* amorphous InGa₃Zn₂O₈ with an amorphous HfO₂ overlayer, added Sn atom (bonded to 6 O at 1.92 to 2.28 Å; 2.3 Å into the amorphous InGa3Zn2O8 from the interface) at Sn on Ga's site with added H (charge +2; 2.3 Å into the amorphous InGa3Zn2O8 from the interface) in a stack: r2SCAN ΔSCF on HSE06 geometries (remark: atoms' shifts narrowly missed their lab check; one small model of the interface; includes a wider rearrangement of the stack; atoms move off their sites) Sn 3d5/2 photoelectron binding energy Eb (from the a-InGa₃Zn₂O₈ valence-band top, scale anchored to one experimental line) 484.87 eV